Computed values

| Compound | Space group | Theory | Remark | Result | expt. |
|---|---|---|---|---|---|
| Ti2NbSnN | Cmcm | r2SCAN | - | ε1 at 633 nm -0.21; imaginary permittivity ε″ at 633 nm 17 | - |
| La2RhIr3Ga4 | P-4m2 | r2SCAN | - | wavelength of the dip in reflectivity 630 nm; reflectivity at the dip 52 % | - |
| ScTa4C4 | No. 87 | r2SCAN | - | dNN(Ta–C) 2.10 Å; dNN(Sc–C) 2.28 Å | - |
| Cs7Co4Se8 | No. 15 | r2SCAN+rVV10 | - | magnetization M 0.0 Bohr magnetons per atom | - |
| KAu(IO3)4 | C2 | r2SCAN | - | average Bader volume per K atom 20.3 Å3; average Bader volume per Au atom 18.8 Å3; average Bader volume per I atom 16.7 Å3; average Bader volume per O atom 15.6 Å3 | - |
| TaOBr3 | C2/m | r2SCAN+rVV10 | - | electric field gradient (EFG) Vzz at tantalum nuclei -70.2 ×10²¹ V/m²; ηQ(Ta) 0.13; unsigned quadrupole coupling constant (QCC) of Ta 5379 MHz; highest pure quadrupole resonance frequency of tantalum 1151 MHz; electric field gradient (EFG) Vzz at oxygen nuclei -0.29 ×10²¹ V/m²; ηQ(O) 0.16 | - |
| AgZn | I41/amd | r2SCAN | - | wavelength of the dip in reflectivity 440 nm; reflectivity at the dip 65 % | - |
| Rb2Nd(NO3)5·4H2O | No. 9 | r2SCAN | 4f levels left out | energy above the convex hull 4 meV atom⁻¹; ρ 2.71 g cm⁻³ | (RbNO3)2Nd(NO3)3(H2O)4 (phase not stated): density 2.56 g/cm³ |
| Zn2(O2)F4 | C2/m | r2SCAN+rVV10 | - | electron band mass 5.90 m_0 | - |
| Cs3LiU2Te6 | C2/m | r2SCAN+rVV10 | - | formation energy per atom -1.2 eV/atom | - |
| hexagonal PuAl3 | No. 194 | r2SCAN | - | Pu 6d PDOS per atom integrated over occupied states 3.3; mean energy of the filled plutonium 6d states measured from the Fermi level -2.59 eV; Pu 5f PDOS per atom integrated over occupied states 5.3; mean energy of the filled plutonium 5f states measured from the Fermi level -0.95 eV; Al 3p PDOS per atom integrated over occupied states 1.8; mean energy of the filled aluminum 3p states measured from the Fermi level -2.77 eV | - |
| Co2Ti3Nb(PO4)6 | No. 146 | r2SCAN+U shifted to the HSE06 gap | - | no(589 nm) 1.84; nc(589 nm) 1.15 | - |
| C10H7Cu3I2N2S | No. 12 | r2SCAN+rVV10 | - | dNN(C–H) 1.08 Å; dNN(C–N) 1.34 Å; C–C nearest-neighbor distance 1.39 Å; dNN(C–S) 1.73 Å; dNN(Cu–N) 1.94 Å; Cu–Cu nearest-neighbor distance 2.56 Å | - |
| Mg6PtIn | R-3m | r2SCAN | - | electric field gradient (EFG) Vzz at indium nuclei -2.19 ×10²¹ V/m²; ηQ(In) 0.00; unsigned quadrupole coupling constant (QCC) of In 41.0 MHz; highest pure quadrupole resonance frequency of indium 6.83 MHz | - |
| Pd2CuGa6 | No. 164 | r2SCAN | - | Pd 4d PDOS per atom integrated over occupied states 9.2; mean energy of the filled palladium 4d states measured from the Fermi level -3.96 eV; Cu 3d PDOS per atom integrated over occupied states 9.6; mean energy of the filled copper 3d states measured from the Fermi level -3.96 eV; Ga 4s PDOS per atom integrated over occupied states 1.1; mean energy of the filled gallium 4s states measured from the Fermi level -6.51 eV | - |
| WMn4Al3 | No. 123 | r2SCAN | - | dNN(Mn–Al) 2.51 Å; dNN(W–Mn) 2.54 Å | - |
| ordered USe0.5S0.5 | No. 166 | r2SCAN | - | unscreened intraband plasma energy 1.48 eV; first (lowest) plasmon energy 13.20 eV; plasmonic figure of merit −ε′/ε″ at 633 nm 0.25; fraction of incident sunlight absorbed by an opaque specimen 47 %; T_vis of a 10 nm film 40 %; average imaginary part of the interband relative permittivity (800–2500 nm) 39 | - |
| RbCaPu2Cl8 | No. 10 | r2SCAN+rVV10 | - | magnetization M 0.9 Bohr magnetons per atom | - |
| Ag5CuF8 | No. 82 | r2SCAN | - | bandgap pressure coefficient αP 0.2 meV/GPa; calculated hydrostatic deformation potential of the gap (dE_g/dlnV) -0.01 eV; logarithmic derivative of the magnetic moment with respect to volume 0.03; B 62.9 GPa | - |
| Rb6H5I | C2/m | r2SCAN+rVV10 shifted to the HSE06 gap | - | energy at which direct absorption first reaches 1 per micrometre 4.52 eV; calculated optical absorption onset relative to Eg 0.04 eV; energy at which direct absorption first reaches 10 per micrometre 4.58 eV; optical absorption coefficient for vertical transitions at a wavelength of 589 nm 0.00 per μm; ideal solar cell efficiency for a 0.5 μm thick absorber with direct absorption only 0.0 % | - |
| HfZrBiAs | No. 164 | r2SCAN | - | unsigned quadrupole coupling constant (QCC) of Zr 6.68 MHz; highest pure quadrupole resonance frequency of zirconium 2.01 MHz; electric field gradient (EFG) Vzz at bismuth nuclei -10.6 ×10²¹ V/m²; ηQ(Bi) 0.00; unsigned quadrupole coupling constant (QCC) of Bi 108 MHz; highest pure quadrupole resonance frequency of bismuth 18.0 MHz | - |
| C14H11NO2 | No. 2 | r2SCAN+rVV10 | - | mean Bader charge on carbon atoms 0.20 e; mean Bader charge on hydrogen atoms 0.07 e; mean Bader charge on oxygen atoms -1.17 e; mean Bader charge on nitrogen atoms -1.28 e | - |
| Cs2SrCd2O4 | C2/m | r2SCAN | - | unsigned quadrupole coupling constant (QCC) of Sr 47.8 MHz; highest pure quadrupole resonance frequency of strontium 7.86 MHz; electric field gradient (EFG) Vzz at cadmium nuclei -20.1 ×10²¹ V/m²; ηQ(Cd) 0.51 | - |
| Y4Mg5 | No. 139 | r2SCAN | - | mean Bader charge on yttrium atoms 0.76 e; mean Bader charge on magnesium atoms -0.50 e | - |